DFT-PBEsol run on WTa₂CN₂(010) slab in Amm2, 4.6 Å film (remark: doubtful: it includes the strain energy of another functional's geometry) finished: E_surf = 3.56 J/m^2
DFT (LDA) run on magnesium beryllium arsenide (MgBe₂As₂) in P3̄m1, (112̄0)-oriented surface, 15.1 Å film (remark: doubtful: it includes the strain energy of another functional's geometry) finished: E_surf = 0.89 J/m^2
DFT-PBEsol run on calcium zirconium sulfide (CaZrS₃) in Pnma, (010)-oriented surface, 5.5 Å film finished: E_surf = 0.96 J/m^2
DFT-PBEsol run on cubic LaH₃(110) slab, 7.8 Å film finished: E_surf = 0.84 J/m^2
PET-OMAD-S (machine-learned potential) run on Al-Cu compound AlCu in P4/mmm, (110)-oriented surface, 7.9 Å film finished: E_surf = 1.27 J/m^2
rigid-ion Morse (force field) run on MgZnO2 in P3m1, (11-20) surface, 8.2 Å film finished: E_surf = 1.27 J/m^2
DFT-PBEsol run on TaV4 in C2/m, (110) surface, 12.2 Å film (remark: doubtful: it includes the strain energy of another functional's geometry) finished: E_surf = 2.67 J/m^2
PET-OMat-S (machine-learned potential) run on WSiGe(010) slab in Pmmn, 4.0 Å film finished: E_surf = 1.73 J/m^2